reaction Me-amd* → CH₃NC(CH₃)NCH₂* + H* on the Co(0001) surface, Me-amd: N,N'-dimethylacetamidinate | rev-vdW-DF2 (remark: this method missed its lab check) | E_TS − E_IS, with the adsorbed reactant as initial state 0.61 eV
the reaction Co(CH3NC(CH3)NCH2)* → Co* + CH3NC(CH3)NCH2* on Co/Si-terminated CoSi2(110) | r²SCAN+rVV10//rev-vdW-DF2 (remark: the same calculation in rev-vdW-DF2 missed its lab check; an earlier saddle may be higher) | E_TS − E_IS, with the adsorbed reactant as initial state 0.27 eV